Q: What does r²SCAN give for a Pt_Hf center in HfZrO4 in P21, #4 (alloy with an ordered atomic arrangement) (remark: the spin is unsure)?
A: The no. of unpaired electrons for defect charge +2 is 2, the no. of unpaired electrons for defect charge +1 is 1, the no. of unpaired electrons for defect charge 0 is 0.0, the no. of unpaired electrons for defect charge -1 is 1, the no. of unpaired electrons for defect charge -2 is 0.0 and the no. of unpaired electrons for defect charge -4 is 0.0.

Task: estimate the r²SCAN result for a Ce_Al center in monoclinic Al7BN8 in Cm, #8 (atomically ordered alloy, substitution at the 4b Wyckoff site, 4 neighbouring N atoms, average site–N distance 1.90 Å) (remark: the spin is unsure).
Answer: no. of unpaired electrons for defect charge +2 1, no. of unpaired electrons for defect charge +1 0.0, no. of unpaired electrons for defect charge 0 1, no. of unpaired electrons for defect charge -1 2, no. of unpaired electrons for defect charge -2 1 and m_loc(Ce), q = +2, PAW-sphere projection 0.14 Bohr magnetons

Q: What does r²SCAN give for a Fe_i center in B-Nb2O5 (remark: a lower state may be missing)?
A: The no. of unpaired electrons for defect charge +5 is 3, the no. of unpaired electrons for defect charge +3 is 5, the no. of unpaired electrons for defect charge +2 is 4, the no. of unpaired electrons for defect charge +1 is 3, the no. of unpaired electrons for defect charge 0 is 2 and the m_loc(Fe), q = +5, PAW-sphere projection is 2.40 Bohr magnetons.

Q: What does r²SCAN give for a Co_Ga center in cubic GaAl3P4 in P-43m, #215 (alloy with an ordered atomic arrangement)?
A: The no. of unpaired electrons for defect charge +1 is 1, the no. of unpaired electrons for defect charge -1 is 3, the m_loc(Co), q = +1, PAW-sphere projection is 0.97 Bohr magnetons and the m_loc(Co), q = -1, PAW-sphere projection is 2.21 Bohr magnetons.